At the MACE-MPA-0 (machine-learned potential) level, In<sub>4</sub>GaP<sub>3</sub>As<sub>2</sub> (space group R3m) (+3% uniaxial deformation along [11-20]) shows a lowest zone-center optical phonon frequency (negative if imaginary) of 33.64 1/cm.
According to hybrid DFT (HSE06), Ti<sub>2</sub>AgAl<sub>3</sub> (space group Cmmm) has a heat of formation of -0.37 eV atom⁻¹.
According to DFT (LDA), SrCu<sub>2</sub>GeSi (space group I4mm) has an electronic DOS in a window of about ±0.2 eV centered on the Fermi energy of 0.321 states/eV per atom.
At the DFT (PBEsol) level, Ba<sub>2</sub>PdCuSb<sub>2</sub> (space group P-6m2) (remark: doubtful) shows an electrical resistivity at 300 K of 27.1 μΩ cm.
According to DFT (r2SCAN), 6H-carborundum (space group P6<sub>3</sub>mc) (+3% (11-20) biaxial strain, out-of-plane dimension fixed) has a strain energy of 32.90 meV atom⁻¹ and a mean in-plane normal stress in the tension-positive convention of 16.02 GPa.
At the DFT (PBEsol) level, MgZn<sub>2</sub>Te<sub>3</sub> (space group P-3m1) shows a volume of 23.8 Å³ per atom.
According to DFT (r2SCAN), Mg<sub>3</sub>Zn<sub>2</sub>Se<sub>5</sub> (space group I-4m2) (remark: without LO-TO splitting) has a top zone-centre optical mode of 345 1/cm.
At the DFT (r2SCAN) level, TiReSi (space group P-62m) shows an electrical resistivity at 300 K of 56.1 μΩ cm.
At the r2SCAN+SOC level, Tl<sub>3</sub>BiTe<sub>4</sub> (space group I4/mmm) shows a volume of 33.5 Å³ per atom.
According to DFT (PBEsol), CaNi<sub>2</sub>LiZn<sub>2</sub> (space group P-3m1) has a bulk modulus of 67 GPa.
At the DD-r2SCANH+SOC level, MgGa2S3Te (space group P1) shows a calculated band gap of 3.64 eV.
According to PET-OMat-S (machine-learned potential), Mg<sub>7</sub>S<sub>3</sub>SeTe<sub>3</sub> (space group R3m) has a lowest zone-center optical phonon frequency (negative if imaginary) of 22.04 1/cm.